DFT results

| formula | symmetry | system | theory | remark | result |
|---|---|---|---|---|---|
| monoclinic GaInO₄Zn | P2/m | complex formed by a nitrogen-on-oxygen substitution and a nitrogen-on-oxygen substitution, Ga and Zn ordered in rows, charge +2, spin 1, on the O site with 2 Ga and 2 Zn at a mean 1.99 Å and the O site with 3 In and 1 Zn at a mean 2.12 Å, about C1 symmetry, nucleus: N with 1 N at 1.29 Å, 1 Zn at 2.01 Å and 1 In at 2.22 Å, part of the defect and with the most spin | r²SCAN on HSE06 geometries | the ground state is unsure; in a test radical the isotropic part was over 25% off the all-electron value | isotropic ¹⁴N hyperfine coupling a 29.9 MHz; axial ¹⁴N hyperfine coupling b (A∥ = a + 2b) -13.1 MHz |
| isolated Bi adatom on Cl-terminated Si(100)-(2×1) (one Cl per dimer atom) | - | - | rev-vdW-DF2 | the same calculation in r2SCAN+rVV10 missed its lab check on metal adatoms; the adatom is metastable, as it's lower once it enters or rearranges the surface | adsorption energy from the free atom (negative if bound) -0.197 eV |
| GaN | - | complex formed by an iron-on-gallium substitution and a tin-on-gallium substitution, charge 0, spin 2, about Cs symmetry, nucleus: Sn with 4 N at 2.00 to 2.07 Å, part of the defect, 3.25 Å from the atom with the most spin | DD-PBE0 on HSE06 geometries | - | net spin on the atom (in its Voronoi cell) 0.001 electrons |
| cubic AlIr | Pm3̄m | yttrium diffusing by the vacancy mechanism, substitutional on the Al site, paired with V_Al | r2SCAN meta-GGA | not checked against measurements; the ideal crystal is unstable in this method | solute-vacancy binding energy (positive if they attract) 0.05 eV |
| formation of MoH(OH)Br₄ from MoBr₄ and H₂O by gas-phase oxidative addition | - | - | ωB97X-D3(BJ) | a species has a lower, rearranged form; the path may end in a higher isomer of the product | reaction entropy at 298 K and 1 bar -153.7 J/(mol K); zero-point contribution to the reaction enthalpy 5.2 kJ/mol |
| aqueous oxidation of the Si-Si bond of SiH-Si at a corner of a ten-atom cage cut from silicon and capped with H, as on a (111) face (a cluster model of silicon) by H2O2 with F⁻ | - | 3 extra explicit H2O, preassociated etchant at 1 mol/L, multistep oxidation | r²SCAN-D4/SMD//B3LYP-D4 | this method missed its lab check | Gibbs energy of the reactant complex relative to the separated reactants (25 °C) 27.4 kJ/mol; Gibbs energy of the first transition state relative to the separated reactants (Si-O forms and 2 H transfers, 25 °C) 73.1 kJ/mol; Gibbs energy of the intermediate relative to the separated reactants (with the bond whole, 25 °C) 63.9 kJ/mol; Gibbs energy of the second transition state relative to the separated reactants (Si-O forms, Si-Si breaks, O-O breaks and 4 H transfers, 25 °C) 63.9 kJ/mol; Gibbs energy of the product complex relative to the separated reactants (25 °C) -420.6 kJ/mol |
| o-HfO₂ | Pca2₁ | complex formed by a nitrogen-on-oxygen substitution and a nitrogen-on-oxygen substitution, energetically preferred configuration in each charge state | HSE06 hybrid DFT | the spin is unsure; not checked against measurements | relaxation volume (charge +2, Fermi level at the valence band top) 7.8 Å³; relaxation volume (charge +2, Fermi level at the conduction band bottom) 10.6 Å³; slope of the formation energy with tensile biaxial strain in the (001) plane (charge +2, Fermi level at the valence band top) -105 meV/%; slope of the formation energy with tensile strain under uniaxial stress along [100] (charge +2, Fermi level at the valence band top) -28 meV/% |
| the third transition state in the aqueous cleavage of the Si-Ge bond of Si(GeH3)(OH)2-GeH3 (a cluster model of SiGe) by HF2⁻ | - | 6 further explicit waters, etchant at 1 mol/L, associative path; at this point: H transfer | B3LYP-D4/C-PCM | - | Si-Ge distance (bond to the leaving group) 4.153 Å; magnitude of the imaginary frequency 1168 cm-1 |
| second TS in the aqueous V-O bond-breaking reaction between HCl and the VO(OH)₂-OVO(OH)₂ cluster model of V₂O₅ | - | 3 further explicit waters, etchant at 1 mol/L, its parts already together, a path on which the metal first binds the new group; at this point: H transfer | ωB97M-V/SMD//B3LYP-D4 | - | V-O Wiberg bond order (bond to the leaving group) 0.72; intrinsic atomic orbital charge on the central V 1.33 e; intrinsic atomic orbital charge on the leaving O -0.81 e |
| rutile GeO2 | P42/mnm | Al on Ge's site next to Al on Ge's site, charge -1, spin 1/2, about Cs symmetry, nucleus: Ge with 6 O at 1.84 to 1.97 Å, 1.97 Å from the atom with the most spin | r²SCAN on HSE06 geometries | the isotropic part lacks core polarization | isotropic ⁷³Ge hyperfine coupling a 8.71 MHz; axial ⁷³Ge hyperfine coupling b (A∥ = a + 2b) 0.29 MHz |
| short-circuited TiN(111)/Hf₀.₅Zr₀.₅O₂(001)/TiN(111) capacitor with a polar Pca2_1 film and Ti-terminated electrodes | - | 8 cation planes thick, ordered alloy, rock-salt TiN strained to fit the film, abrupt single-domain model, polarization counted from cubic fluorite, with 1/2 O removed and 1/2 F added for each outermost cation at its top interface, polarized away from the top interface | LDA on r²SCAN+rVV10 geometries | not checked against measurements; the film became distorted at an interface | out-of-plane electric field in the film (negative if it opposes the polarization) -2.5 MV/cm |
| bare (0001)-oriented Ru | - | band of the skeletal bend at C bonded to O and Ru (mixed with the skeletal bend at Ru bonded to C and 9 Ru; 4 modes per cell) at the reacting site after the step W(CO)5* → W(CO)4* + CO* (earlier: W(CO)6 dissociates at its bond to CO), cell covering 1.0 square nanometres | r²SCAN+rVV10 | the product may have lower forms | share of the named motion in the band 63 % |